Computed values

Compound & Functional & Sn-Cl internuclear distance to the outgoing ligand in the undissociated reactant [Å] & Total Mayer-Wiberg bond order to the leaving ligand & Relaxed force constant (1/compliance constant) of the scissile bond [N/m] & sum of Bader atomic charges over the leaving ligand in the reactant [e] & Vertical electronic dissociation energy (unrelaxed fragments) [kJ mol⁻¹] \\
\hline
gas-phase reaction SnCl(OH)3 → Sn(OH)3 + Cl & PBE0-D3(BJ) & 2.307 & 0.82 & 214 & -0.57 & 376 \\